Formula, Case, Theory, Remark, Result
(0001)-oriented wurtzite Al0.67Sc0.33N between short-circuited titanium-terminated TiN(111) electrodes, "8 cation planes thick, ordered alloy with zigzag chains of the rarer cation, rock-salt TiN strained to fit the film, abrupt single-domain model, with W in place of the metal of the electrode's first plane at its top interface, polarized toward the top interface, planes counted from the interface that the polarization points away from", r²SCAN+rVV10, not checked against measurements; the electrode is strained by up to 5.6%; an electrode reconstructed, polar cation–anion off-centring along the film normal in cation layer 7 0.52 Å; polar cation–anion off-centring along the film normal in cation layer 8 0.57 Å
"tetragonal P4mm PbTiO3 (001) grown on a SrO-terminated SrRuO3(001) bottom electrode and capped with an Au(001) top electrode, in short circuit", "slab of 17 cation planes, TiO2-terminated, cubic perovskite SrRuO3 and fcc Au strained to fit the film, sharp single-domain model, P directed toward the bottom interface, planes indexed from the top", r²SCAN+rVV10, not checked against measurements; the top electrode is strained by up to 5.7%, polar cation–anion off-centring along the film normal in cation layer 7 0.23 Å; polar cation–anion off-centring along the film normal in cation layer 8 0.28 Å; polar cation–anion off-centring along the film normal in cation layer 9 0.23 Å; polar cation–anion off-centring along the film normal in cation layer 10 0.28 Å; polar cation–anion off-centring along the film normal in cation layer 11 0.23 Å; polar cation–anion off-centring along the film normal in cation layer 12 0.28 Å
ferroelectric Pca2_1 Hf0.5Zr0.5O2(001) film sandwiched between Ti-terminated TiN(111) electrodes under short-circuit conditions, "8 cation planes thick, ordered alloy, rock-salt TiN strained to fit the film, abrupt single-domain model, polarization counted from cubic fluorite, with Ta in place of all the outermost cations and 1/2 O added for each outermost cation at its top interface, polarized away from the top interface, planes counted from the interface that the polarization points away from", r²SCAN+rVV10, not checked against measurements; the film became distorted at an interface, polar cation–anion off-centring along the film normal in cation layer 7 0.16 Å